Computed values

compound & symmetry & system & method & remark & top zone-centre optical mode [cm^-1] \\
\hline
Zn3Ru & P63/mmc & - & HSE06 & without LO-TO splitting & 241 \\
GaAsO4 & Cmmm & on the lattice of AlAsO4 & r2SCAN & without LO-TO splitting & 912 \\
ordered MgSe0.25Te0.75 & No. 121 & +1.6% biaxial strain in the (001) plane & r2SCAN & without LO-TO splitting & 286 \\
AgCaPO4 & No. 82 & - & MACE-MPA-0 (machine-learned potential) & without LO-TO splitting & 942 \\
Zr3Sc3Ru2Rh4 & I4/mmm & - & MACE-MPA-0 (machine-learned potential) & without LO-TO splitting & 256 \\
ScTaO4 & I-4m2 & - & LDA & without LO-TO splitting & 689 \\
NiCuCaP2 & No. 119 & - & PBEsol & without LO-TO splitting & 408 \\
HfVC & Fmmm & - & HSE06 & without LO-TO splitting & 615 \\
ZnBaSrN2 & No. 107 & - & SevenNet-l3i5 (machine-learned potential) & without LO-TO splitting & 698 \\
osbornite (TiN) & - & +2% biaxial strain in the (111) plane & LDA & without LO-TO splitting & 531 \\
GaAlB2P4 & Amm2 & -1% biaxial strain in the (001) plane & PET-MAD-S 1.6 (machine-learned potential) & without LO-TO splitting & 696 \\
Pd2PtTi & No. 123 & on the lattice of HfPtPd2 & vdW-DF2 & without LO-TO splitting & 158 \\